crystal; symmetry; system; theory; remark; highest-frequency Γ mode without LO–TO splitting [cm⁻¹]
HfSSe; P21/m; +1.6% uniaxial deformation along [001]; SevenNet-l3i5+D3(BJ) (machine-learned potential); without LO-TO splitting; 314